First-principles data

According to r2SCAN, interstitial-type O defect near the boundary of non-crystalline HfO2 on non-crystalline InGaZn4O7 (distance to interface 1 = 2.4 Å, in a-HfO2, local coordination 3 Hf + 1 O at q = +2, 4 Hf at q = -2) (remark: one site in one model; a metastable level in HSE06; the glass itself may hold the carrier; the defect moves or rebonds away from this site; its depth differs with its charge; the same calculation in HSE06 missed its lab check) has a transition level above valence band of amorphous InGaZn4O7 (+2/+1) of 0.83 eV.

At the r2SCAN level, interstitial-type In defect near the boundary of non-crystalline Al2O3 on non-crystalline InGaZn4O7 (4.6 Å into the amorphous Al2O3 from interface 1, bonded to 5 O at charge +3, bonded to 1 Al + 3 O at charge +1) (remark: one site in one model; one charge is only metastable; not converged with the cell's size; the same calculation in HSE06 missed its lab check) shows a transition level above valence band of amorphous InGaZn4O7 (+2/+1) of 1.33 eV.